First-principles data

Within optB88-vdW//rev-vdW-DF2, SiBrI(ads) on TiSi(210) (Si-term., b < c < a) (remark: the same calculation in rev-vdW-DF2 missed its lab check) is found to have a formation energy (against HBr(g), SiH4(g), HI(g) and H2(g)) of -3.00 eV.